{"formula": "monoclinic Ag3UI2Br6", "sg": "C2/m, #12", "xc": "r2SCAN+U", "theoretical bandgap [eV]": 0.62}
{"formula": "tetragonal Ca2YbAsCl3", "sg": "P4/mmm, #123", "xc": "r2SCAN+rVV10", "theoretical bandgap [eV]": 0.19}
{"formula": "triclinic C6H4Cl4GaNSTe", "sg": "P-1, #2", "xc": "r2SCAN+rVV10", "theoretical bandgap [eV]": 1.10}
{"formula": "orthorhombic Cs3Pb2I3Cl4", "sg": "Immm, #71", "xc": "r2SCAN+rVV10", "theoretical bandgap [eV]": 2.27}